HSE06 run on GaAl3BAs5 [R3m], -0.75% biaxial strain in the (0001) plane finished: volume = 20.9 Å³/atom
PBEsol run on WCoGe [P63mc] (remark: without LO-TO splitting) finished: highest zone-center phonon frequency = 286 cm-1